DFT results

formula  space group  system  functional  result
Ag2HgSiS3Te  Cm  +1% biaxial strain in the (010) plane  HSE  theoretical band gap 1.10 eV
Ru₃Pt₂Ag  No. 8  -0.5% biaxial strain in the (001) plane  r²SCAN  N(E) within ~0.2 eV of EF 1.063 states/eV per atom; strain-induced change in total energy 1.156 meV/atom; half-trace of the in-plane stress tensor (compression negative) -2.535 GPa